Calculated properties

copper (space group No. 225), ordered alloy formed by replacing 1 out of every 16 Cu atoms with Pd, neutral Cu15Pd cell of symmetry Im-3m
functional: PBEsol
average lattice constant a (per host unit cell): 3.587 Å

aluminium nitride (space group No. 186), ordered alloy formed by replacing 1 out of every 4 Al atoms with B, wurtzite structure, neutral Al3BN4 cell of symmetry Cm, B fills whole (0001) planes
functional: RPBE
remark: B has broken a bond, so the cell is no longer wurtzite
average lattice constant a (per host unit cell): 3.151 Å
⟨b⟩ of the host's cell: 2.905 Å
average lattice parameter c referred to the host unit cell: 4.923 Å
average angle β of the host's unit cell: 85.37 deg
average angle γ of the host's unit cell: 117.45 deg